First-principles data

| Compound | Symmetry | Case | measured | Theory | Remark | E_f [eV/atom] |
|---|---|---|---|---|---|---|
| Ca2PdPtIn | C2 | - | - | BEEF-vdW | - | -0.79 |
| Si4GeSn3 | P3m1 | - | - | PET-OMAD-S (machine-learned potential) | - | 0.13 |
| Ti2PdN | R-3m | - | - | HSE06 | doubtful: it includes the strain energy of another functional's geometry | -1.26 |
| Sr3TiAl2O9 | P-3m1 | - | - | WC | doubtful: it includes the strain energy of another functional's geometry | -3.02 |
| Ir2Sn | Pnma | - | - | LDA | doubtful: it includes the strain energy of another functional's geometry | 0.01 |
| In2Ga3N3As2 | Cm | - | - | PET-OMAD-S (machine-learned potential) | - | -0.13 |
| CaSb | R3m | - | - | r²SCAN+SOC | doubtful: it includes the strain energy of another functional's geometry | -1.02 |
| VCuAl | P4/nmm | - | - | LDA | doubtful: it includes the strain energy of another functional's geometry | -0.19 |
| LaAuZn2Ge | I4mm | - | - | PET-OMat-S (machine-learned potential) | - | -0.60 |
| Ca2Bi3 | C2/m | - | - | r2SCAN | - | -0.72 |
| InSb2S4F | C2/m | - | - | rev-vdW-DF2 | - | -0.78 |
| Ta2Nb2As3P5 | P1 | - | - | optB88-vdW | doubtful: it includes the strain energy of another functional's geometry | -0.60 |
| Hf2ZrTaSe8 | Pm | freestanding sheet, 1 layer | - | vdW-DF-cx | doubtful: it includes the strain energy of another functional's geometry | -1.14 |
| TaFeCo2As2 | Pmc21 | - | - | r2SCAN | - | -0.23 |
| Hf2NbTe6 | C2/m | - | - | HSE06+D3(BJ) | - | -0.77 |
| Co21Ga2B6 | Fm-3m | - | - | r²SCAN+rVV10 | - | -0.14 |
| ZrTa2WC4 | R3m | - | - | MACE-MPA-0 (machine-learned potential) | - | -0.53 |
| InHf5N4 | C2/m | - | - | BEEF-vdW | - | -0.77 |
| RbTl3Ta2S2Br10 | Pmm2 | - | - | r2SCAN | - | -1.26 |
| TiAu8 | I4/mmm | - | - | PBEsol | - | -0.12 |
| BaY3Ru | P6_3/mmc | - | - | PBEsol | - | -0.15 |
| MnB | Cmcm | - | MnB (Pnma): formation enthalpy -75.3 kJ/mol, or -0.39 eV/atom (298 K) | PET-OMat-S (machine-learned potential) | - | -0.52 |
| Mg4ZnHg3F8 | R-3m | - | - | r2SCAN | - | -2.68 |
| TaSeTe | P3m1 | - | - | HSE06+D3(BJ) | doubtful: it includes the strain energy of another functional's geometry | -0.61 |
| WMoGe2Si2 | P4/mmm | - | - | rev-vdW-DF2 | doubtful: it includes the strain energy of another functional's geometry | -0.08 |
| Al2SiTe | I-42d | - | - | PET-OMAD-S (machine-learned potential) | - | -0.10 |
| Y2Mg3SiGe | P-1 | - | - | SevenNet-l3i5 (machine-learned potential) | - | -0.47 |
| HfTiMoCo | F-43m | - | - | PBEsol | - | -0.21 |
| Rb2ZrSb2 | Ibam | - | - | HSE06 | - | -0.60 |
| BaNi3 | R-3m | - | - | PBEsol | - | 0.00 |
| LaGaN2 | P3_121 | - | - | r2SCAN | - | -1.13 |
| Sc2Pt4SiGe | Amm2 | - | - | rSCAN | doubtful: it includes the strain energy of another functional's geometry | -1.12 |